formula & symmetry & system & theory & remark & result \\
\hline
YSc4N5 & C2/m, #12 & - & PET-OMat-S+D3(BJ) (machine-learned potential) & without LO-TO splitting & top optical phonon 618 cm⁻¹ \\
ZrSSe & P3m1, #156 & I incorporated on the Se sublattice, 1/9 substitution & PET-OMat-S+D3(BJ) (machine-learned potential) & - & substitution energy -0.2 eV \\
LaCu2 & P6/mmm, #191 & - & MS2 & - & density of states within about 0.2 eV of the Fermi level 0.595 states/eV per atom; mean Fermi velocity 5.543 10⁵ m/s \\
GeSi2N4 & Pm, #6 & Sn incorporated on the Si sublattice (site 4 of 4), 1/8 substitution & PBE & doubtful & substitution energy 3.9 eV \\